{"formula": "5-coordinate surface site on α-AlF3(01-12)", "case": "ligand transfer F* + Sn(acac)2 → acac* + SnF(acac), which hands acac to a top Al atom (originally bonded to 5 F), 1.92 nm² surface cell", "xc": "ωB97M-V//r2SCAN+rVV10", "remark": "not checked against measurements", "lowest bound-state energy found, referenced to the separated reactants [eV]": -4.29, "ΔE_reaction, most strongly bound state found to noninteracting products [eV]": 2.79}
{"formula": "β-ZrF4(100)", "case": "ligand transfer F* + In(CH3)3 → CH3* + InF(CH3)2, which hands CH3 to a top Zr atom (originally bonded to 6 F), 1.54 nm² cell", "xc": "ωB97M-V//r2SCAN+rVV10", "remark": "not checked against measurements", "lowest bound-state energy found, referenced to the separated reactants [eV]": -1.42, "ΔE_reaction, most strongly bound state found to noninteracting products [eV]": 2.53}
{"formula": "fluorinated (010)-oriented beta-phase Ga2O3, fluorine areal density 11.6×10¹⁴ cm⁻²", "case": "ligand transfer F* + SiHCl(CH3)2 → H* + SiFCl(CH3)2, which hands H to a top Ga atom (originally bonded to 3 F and 2 O), 1.37 nm² surface cell", "xc": "ωB97M-V//r2SCAN+rVV10", "remark": "not checked against measurements; the surface is metastable, as it has a lower form", "lowest bound-state energy found, referenced to the separated reactants [eV]": -1.72, "ΔE_reaction, most strongly bound state found to noninteracting products [eV]": 1.15}
{"formula": "InF3(01-12)", "case": "ligand transfer F* + BBr3 → Br* + BFBr2, which hands Br to a top In atom (originally bonded to 6 F), 1.17 nm² cell", "xc": "HSE06-D3(BJ)//r2SCAN+rVV10", "remark": "not checked against measurements", "lowest bound-state energy found, referenced to the separated reactants [eV]": -2.77, "ΔE_reaction, most strongly bound state found to noninteracting products [eV]": 1.50}